Computed values

HSE06@PBE predicts that CdMgSTe (space group P3m1) has a calculated band-gap energy of 1.40 eV.
GGA-PBE gives the (110) surface of AlBAs2 (space group C2/m) (3.5 Å film) an E_vac − E_CBM of 4.57 eV.
GGA-PBE predicts that the La(Ba) defect in trigonal BaSi2 (space group P-3m1) (1 in 9) has a cell length a of 4.085 Å, a unit cell dimension c of 5.228 Å, an average distance from the dopant site to its 6 nearest neighbors of 3.249 Å and an atomic volume change ΔΩ/Ω_0 of -2.138 %.
DFT-LDA gives a sheet of Hf2Se6Zr (space group C2/m) (1 layer) (remark: doubtful: it includes the strain energy of another functional's geometry) a formation energy per atom of -1.32 eV per atom.